Simulation summary

Formula; Case; Functional; Remark; Result
(001)-oriented monoclinic HfO2 between (001)-oriented Ti3AlC electrodes; "Al atom (bonded to 8 Ti at 2.65 to 2.84 Å; in the electrode's outer plane) in a stack"; LAK ΔSCF on r²SCAN geometries; "atoms' shifts narrowly missed their lab check; one small model of the interface; the stack's own moments are left out"; Al 2p binding energy relative to the Fermi level, calibrated to one measured line 71.56 eV
metal-insulator-metal stack (amorphous Al2O3, TiN(001) electrodes, O excess of 5.2 atoms/nm²); "Al atom (bonded to 3 O at 1.72 to 1.77 Å and 1 N at 1.88 Å; bonded to the added N; 2.6 Å into the amorphous Al2O3 from the electrode's outer plane) at interstitial N (1.0 Å outside the electrode's outer plane) in a stack"; LAK ΔSCF on r²SCAN geometries; "atoms' shifts narrowly missed their lab check; one small model of the interface; the stack has a lower, rebuilt form; includes a wider rearrangement of the stack; atoms move off their sites; the oxide's binding energies are probably too high"; Al 2p binding energy relative to the Fermi level, calibrated to one measured line 73.63 eV
W(110)–amorphous Al2O3–W(110) junction with O added at an areal density of 6.2 nm⁻²; mean line of the regular Al atoms 3 to 5.5 Å from the metal in the amorphous Al2O3 in a stack; PBEsol ΔSCF on r²SCAN geometries; "one small model of the interface; the stack has a lower, rebuilt form; the oxide's binding energies are probably too high"; Al 2p binding energy relative to the Fermi level, calibrated to one measured line 75.42 eV
metal-insulator-metal stack of monoclinic (010) ZrO2 with (001) TiN electrodes and an additional oxygen dose of 5.5 × 10¹⁴ atoms/cm²; "added Al atom (bonded to 6 O at 1.82 to 2.08 Å; 2.0 Å into the monoclinic ZrO2(010) from the electrode's outer plane) at Al on N's site (2.0 Å into the monoclinic ZrO2(010) from the electrode's outer plane) in a stack"; PBEsol ΔSCF on r²SCAN geometries; "atoms' shifts narrowly missed their lab check; one small model of the interface; includes a wider rearrangement of the stack; atoms move off their sites; the oxide's binding energies are probably too high"; Al 2p binding energy relative to the Fermi level, calibrated to one measured line 74.64 eV
Pt(111)/a-Al2O3/Pt(111); "Al atom (bonded to 5 O at 1.73 to 2.00 Å; 4.1 Å into the amorphous Al2O3 from the electrode's outer plane) in a stack"; LAK ΔSCF on r²SCAN geometries; "atoms' shifts narrowly missed their lab check; one small model of the interface; the oxide's binding energies are probably too high"; Al 2p binding energy relative to the Fermi level, calibrated to one measured line 73.42 eV
orthorhombic Hf0.5Zr0.5O2 sandwiched between W(001) electrodes with 6.0 additional O atoms/nm²; "added Al atom (bonded to 4 O at 1.80 to 1.85 Å; 3.1 Å into the orthorhombic Hf0.5Zr0.5O2 from the electrode's outer plane that the polarization points towards) at Al on Zr's site (3.1 Å into the orthorhombic Hf0.5Zr0.5O2 from the electrode's outer plane that the polarization points towards) in a stack"; PBEsol ΔSCF on r²SCAN geometries; "atoms' shifts narrowly missed their lab check; one small model of the interface; the stack has a lower, rebuilt form; the oxide's binding energies are probably too high"; Al 2p binding energy relative to the Fermi level, calibrated to one measured line 74.68 eV
Al2O3 on (0001) Al0.25Ga0.75N; mean line of the regular Al atoms inside the amorphous Al2O3 in a stack; PBEsol ΔSCF on HSE06 geometries; "one small model of the interface; the glass has partly ordered; includes this model's interface dipole"; binding energy E_b of aluminum 2p electrons from the top of the Al0.25Ga0.75N valence band, anchored to one experimental line 73.49 eV
monoclinic HfO2(010) between TiN(001) electrodes with 7.5 more O per nm²; "added Al atom (bonded to 1 O at 1.85 Å and 5 N at 1.95 to 2.28 Å; in the electrode's outer plane) at Al on N's site (in the electrode's outer plane) in a stack"; PBEsol ΔSCF on r²SCAN geometries; "atoms' shifts narrowly missed their lab check; one small model of the interface; includes a wider rearrangement of the stack; atoms move off their sites; the oxide's binding energies are probably too high"; Al 2p binding energy relative to the Fermi level, calibrated to one measured line 74.47 eV